First-principles data

Cd3HgSe4 (space group R3m); DFT-r2SCAN; hole mass (harmonic mean over directions) 0.136 m_e; shear modulus (Hill average) 14.83 GPa; Young's modulus (Hill average) 40.57 GPa; elastic constant C11 76.22 GPa; elastic constant C12 41.28 GPa